Simulation summary

With HSE12s, we obtain for ZnCu2O4 (space group No. 227) a largest single-site spin moment (m_max) of 1.079 μ_B. With hybrid DFT (HSE06), we obtain for GaIrRuCr (space group No. 160) (+1% uniaxial strain along [1-100]) (remark: doubtful: the result may have an error that comes from the set-up or the analysis) a largest single-site spin moment (m_max) of 2.669 μ_B.